With DD-RSH-CAM, we obtain for Ti on Al's site in Al4Sb3As [P-43m] (an ordered alloy) a distance from the Ti atom to its nearest neighbour, As (charge 0) of 2.56 Å, a displacement of the Ti atom from the lattice site (charge 0) of 0.16 Å, a distance from the Ti atom to its nearest neighbour, As (charge -1) of 2.62 Å and a displacement of the Ti atom from the lattice site (charge -1) of 0.11 Å.
With HSE06 on r2SCAN geometries, we obtain for the metal atom (of those within 4 Å) whose 1s level changes most at an O vacancy (charge +2) in amorphous In-Ga mixed oxide with a molar In-to-Ga ratio of 1:2 (remark: such values missed their lab check, which had only other elements; a learned potential made the glass; some sites include a lasting rearrangement of the glass) a size of the quadrupole coupling C_Q of ¹¹⁵In (mean over 16 sites where that is In) of 293 MHz, a size of the quadrupole coupling C_Q of ¹¹⁵In (lowest of 16 sites where that is In) of 132 MHz, a size of the quadrupole coupling C_Q of ¹¹⁵In (highest of 16 sites where that is In) of 450 MHz and a scatter (1σ) of the size of the quadrupole coupling C_Q of ¹¹⁵In (over 16 sites where that is In) of 92 MHz.
With HSE06 hybrid DFT, we obtain for Mo on Zn's site in MgZn3Se4 [P-43m] (an ordered alloy, with the pure elements as reservoirs) (remark: a hybrid suits this metal reservoir poorly; not checked against measurements) a formation energy with Fermi level in mid gap of 2.91 eV, a most stable charge with Fermi level in mid gap of 1 e, a formation energy with Fermi level at valence band top (charge +2) of 0.76 eV, a formation energy with Fermi level at valence band top (charge +1) of 1.59 eV, a formation energy with Fermi level at valence band top (charge 0) of 3.19 eV and a formation energy with Fermi level at valence band top (charge -1) of 5.72 eV.
With r2SCAN+rVV10, we obtain for the reaction OH(surface) + 1/2 Br2(g) → Br(surface) + 1/2 O2(g) + 1/2 H2(g) on hydroxylated bixbyite Y2O3(111) (3.1 bridging OH nm⁻²) after exchange of 2.1 OH nm⁻² for Br (simulation cell with a 1.94 nm² cross-section parallel to the surface) (remark: not checked against measurements) a mean reaction energy (from zero up to this coverage) of 0.94 eV.
With r2SCAN+rVV10//rev-vdW-DF2, we obtain for atomic F adsorbed on Si-terminated TaSi2(10-12) precovered with 15.7 Si per nm² (1.53 nm² of surface per periodic cell) (remark: the same calculation in rev-vdW-DF2 missed its lab check on clean surfaces; the layer has a lower arrangement that the search missed; the layer is metastable) an adsorption energy (negative if bound) of -5.49 eV.
Calculations on a Cl atom (bonded to Ti) of intact adsorbed TiCl4 on bare m-ZrO2(-111) surface (adsorbed at an areal density of 0.75/nm²) with PBEsol ΔSCF on r2SCAN+rVV10 geometries (remark: not checked against measurements) yield a core-level Cl 2p3/2 binding-energy shift (relative to Cl bonded to Ti in gaseous TiCl4) of -1.86 eV.
With HSE06 hybrid DFT, we obtain for the point defect Pt_B in zincblende boron monophosphide a distance from the Pt atom to its nearest neighbour, P (charge 0) of 2.19 Å, a displacement of the Pt atom from the lattice site (charge 0) of 0.23 Å, a distance from the Pt atom to its nearest neighbour, P (charge -1) of 2.19 Å and a displacement of the Pt atom from the lattice site (charge -1) of 0.18 Å.
Calculations on cubic gallium monophosphide [F-43m] (fully relaxed (111)[-1-12] shear deformation) with DFT (PBEsol) (remark: not checked against measurements) yield an engineering shear strain at the peak stress of 28 %.
Calculations on the band of the O-H stretch of weakly hydrogen-bonded OH bonded to Si (the higher in wavenumber of 2 such; one mode per cell) at the reacting site after the step O-Ru(C5H5)* + H2O + H2O → O-Ru(OH)* + CpH + H2O (earlier: RuCp2 binds at O-H and loses Cp as CpH) on SiO2(101) (α-cristobalite, 4.9 single silanols/nm²) (cell covering 1.6 square nanometres) with rev-vdW-DF2 (remark: not checked against measurements; the product may have lower forms) yield an infrared intensity (per cell, field normal to the surface) of 16 km/mol.
With HSE06 hybrid DFT, we obtain for a Si vacancy with added 2 H near the interface of SiO2 on the polar faces of 4H-SiC (0.7 Å into the 4H-SiC from interface 1, the Si face, (0001), of 4H-SiC against SiO2) (remark: one site in one model; this method missed its lab check) a transition level above valence band of 4H-SiC (-1/-2) of 1.85 eV.
Calculations on one impact of a neutral 15 eV Ar atom on F/W(110) with 14.2 F per nm² added to the bare surface (incident along the normal, on a line that passes 1.68 Å from F 1.6 Å above the top and 1.37 Å from F 1.3 Å above the top, slab at 0 K, at the moment of the greatest force on the projectile) with r2SCAN+rVV10 on r2SCAN geometries (remark: not checked against measurements; one trajectory, not a mean) yield a potential energy (relative to the slab at rest and the projectile far away) of 8.65 eV.
Calculations on Ge:V (Fd-3m, [V] = 6.8×10²⁰ cm⁻³, 1.56% of Ge sites) (neutral dopants in a periodic supercell, undoped r2SCAN lattice parameters, without SOC, CBM taken at L) with r2SCAN meta-GGA (remark: the same calculation in HSE06 missed its lab check; the band edge that is followed isn't the host's outermost in this method) yield a computed change in the band gap on doping (between the host-like band edges) of 0.195 eV.
With LDA on r2SCAN+rVV10 geometries, we obtain for a substrate-free Hf0.5Zr0.5O2 film 6 cation layers thick, cut parallel to the (100) plane of the antipolar Pbca crystal (hkl relative to a 10.0 Å × 5.2 Å × 5.1 Å cell, alternating Hf and Zr cation planes, each surface covered with 1 HCl per 27 Å² cell) (remark: not checked against measurements; sensitive to the arrangement of H) a magnitude of the difference between its faces' vacuum levels of 0.00 eV.
Calculations on the band of the symmetric Ru-C stretch of CH bonded to two C and Ru (one mode per cell) at the reacting site after the step O-H* + RuCp2 → O-Ru(C5H5)* + CpH on HfO2(-111) (monoclinic, hydroxylated, terminal OH 2.3/nm², bridging OH 2.3/nm²) (cell covering 1.3 square nanometres) with r2SCAN+rVV10 (remark: such values missed their lab check in r2SCAN+rVV10; the product may have lower forms) yield a harmonic wavenumber of 399 cm-1 and a harmonic wavenumber with D in place of H of 376 cm-1.
Calculations on N2O adsorbed on Ru(0001) with a precoverage of 2.9 PF3 nm⁻² (1.02 nm² of surface per periodic cell) with r2SCAN+rVV10//rev-vdW-DF2 (remark: the same calculation in rev-vdW-DF2 missed its lab check on clean surfaces) yield an adsorption energy (negative if bound) of -1.43 eV.
With HSE06 on r2SCAN geometries, we obtain for an O atom (bonded to 2 Ga; to 3 Ga without the defect; 3.73 Å from the defect) at interstitial H (charge -1; as a hydroxyl; nearest metals Zn at 2.3 Å, Ga at 2.4 Å, Ga at 2.5 Å, Zn at 2.6 Å and Ga at 3.3 Å) in amorphous Ga-Zn mixed oxide with a molar Ga-to-Zn ratio of 2:1 (remark: such values missed their lab check; a learned potential made the glass; it may ionize in a larger cell; metals trap two of the electrons) a quadrupole coupling C_Q of ¹⁷O of 6.43 MHz.